Calculations on tetragonal Fe3Pt12Zn (P4/mmm, #123) with DFT-r2SCAN yield a volume of 14.7 Å3/atom.
With DFT-HSE06, we obtain for monoclinic SrMg3TiN4 (Cm, #8) a calculated Eg of 3.37 eV.
With r²SCAN+U, we obtain for monoclinic Sr2Cu(AsO4)2 (C2/m, #12) an avg. Bader charge (Sr) of 1.69 e, an avg. Bader charge (Cu) of 1.24 e, an avg. Bader charge (As) of 2.78 e and an avg. Bader charge (O) of -1.27 e.
With DFT-r2SCAN, we obtain for scheelite-type YVO4 (I41/a) an electric field gradient (EFG) Vzz at yttrium nuclei of -3.49 ×10²¹ V/m², an EFG asymmetry parameter η at the Y site of 0.00, an electric field gradient (EFG) Vzz at vanadium nuclei of 5.04 ×10²¹ V/m², an EFG asymmetry parameter η at the V site of 0.00, a V quadrupolar coupling constant CQ (absolute value) of 6.34 MHz and a max. NQR freq. (V) of 1.36 MHz.
With DFT-r2SCAN, we obtain for trigonal BaScPt2Ga2 (P-3m1, #164) a resistivity × MFP, worst axis of 42.8 ×10⁻¹⁶ Ω m².
Calculations on tetragonal Ti2MnNiRh2Al2 (P-4m2, #115) with DFT-r2SCAN yield an occupation n_3d per Ti atom of 2.8, a Ti 3d-band center vs. EF (occupied states) of -2.44 eV, an occupation n_3d per Mn atom of 6.1, a Mn 3d-band center vs. EF (occupied states) of -1.16 eV, an occupation n_3d per Ni atom of 8.9 and a Ni 3d-band center vs. EF (occupied states) of -2.30 eV.
Calculations on orthorhombic Cu3SbS3 (P212121, #19) with DFT-r2SCAN yield a c-axis hole mass mh,c of 0.97 m₀, a mh* (∥ a) of 1.4 m₀ and a m*h,b of 4.2 m₀.
With DFT-r2SCAN, we obtain for cubic ScMnZn4 (F-43m, #216) an absorptive part of the interband relative permittivity at 0.5 eV of 90, an absorptive part of the interband relative permittivity at 0.75 eV of 58, an absorptive part of the interband relative permittivity at 1 eV of 49, an absorptive part of the interband relative permittivity at 1.25 eV of 38, an absorptive part of the interband relative permittivity at 1.5 eV of 29 and an absorptive part of the interband relative permittivity at 2 eV of 18.
Calculations on orthorhombic ZnICl (Cmmm, #65) with r²SCAN+rVV10 yield a ΔE_hull of 20 meV per atom, a cohesive energy of 2.51 eV atom⁻¹, a density ρ of 4.03 g/cm³ and a formation energy per atom including spin-orbit coupling of -1.019 eV atom⁻¹.
With DFT-r2SCAN, we obtain for rhombohedral BaP2TeS8 (R-3, #148) an energy separation between the two highest valence bands of 0.09 eV.
Calculations on trigonal Cs3Gd2Cl9 (P-3m1, #164) with r²SCAN+rVV10 yield a ΔE_hull of 17 meV per atom, a cohesive energy of 4.20 eV atom⁻¹ and a density ρ of 3.81 g/cm³.
Calculations on orthorhombic CuHPO3·2H2O (P212121, #19) with DFT-r2SCAN yield an electric field gradient (EFG) Vzz at copper nuclei of -16.8 ×10²¹ V/m², an EFG asymmetry parameter η at the Cu site of 0.06, a Cu quadrupolar coupling constant CQ (absolute value) of 89.6 MHz, a max. NQR freq. (Cu) of 44.8 MHz, an electric field gradient (EFG) Vzz at phosphorus nuclei of -2.51 ×10²¹ V/m² and an EFG asymmetry parameter η at the P site of 0.25.
With DFT-r2SCAN, we obtain for LaCoRuGa2 (I-4m2) a volume of 18.2 Å3/atom.
Calculations on orthorhombic RbTi3NbO9 (Pmn21, #31) with r²SCAN + spin-orbit coupling yield a valence-band spin-splitting energy of 0.00 meV and a SOC-induced conduction-band spin splitting of 0.00 meV.
With DFT-r2SCAN, we obtain for monoclinic Y5Ir2 (C2/c, #15) a bare plasma frequency ωpl of 1.81 eV, a Fermi-surface rms average of vF of 1.93 ×10⁵ m/s, an electrical resistivity times electron MFP of 31.7 ×10⁻¹⁶ Ω m², a smallest principal plasma frequency of 1.54 eV, a maximum plasma frequency of 2.12 eV and a ρ0λ along the best axis of 24.4 ×10⁻¹⁶ Ω m².
Calculations on orthorhombic Y3Au4Si4 (Immm, #71) with DFT-r2SCAN yield an electronic density of states at the Fermi level N(EF) of 0.19 per eV per atom.